Formula	Space group	Case	Theory	Remark	Substitution energy [eV]
monoclinic Sc4SbTe3	C2/m	point defect Se_Te (site 1 of 2), 1 out of 18	DFT-HSE06	-	-0.72
mitrofanovite Pt3Te4	R-3m	Co substituting for Pt (next to 3 Pt and 3 Te), 1 in 12	MACE-MPA-0 (machine-learned potential)	-	1.12
orthorhombic Bi2WO6	Aea2	point defect Mo_W, 1 out of 4	DFT-r2SCAN	doubtful: two programs disagree under PBEsol	0.92
D019 WIr3	-	point defect Pd_W, 1 out of 6	GAM	doubtful: it includes the strain energy of another functional's geometry	1.97
Cd4HgSeTe4	P1	Cu substituting for Cd (site 4 of 4), 1 in 12	MACE-MPA-0 (machine-learned potential)	-	0.74
SnGe6Se3Te4	Cm	Al substituting for Sn, 1 in 4	DFT-HSE06	doubtful: it includes the strain energy of another functional's geometry	0.21
tetragonal Mg2HgZn2Se5	I-4m2	point defect As_Se (next to 4 Mg), 1 out of 25	DFT-PBEsol	-	2.92
La2MoO6	I41/acd	Se substituting for O (4-fold site), 1 in 24	DFT (LDA)	doubtful: it includes the strain energy of another functional's geometry	5.74